r2SCAN run on wolframite InTaO4 (space group P2/c) finished: minimum distance from Ta to its nearest neighbors = 1.896 Å, largest Ta–ligand distance in the first coordination shell = 2.130 Å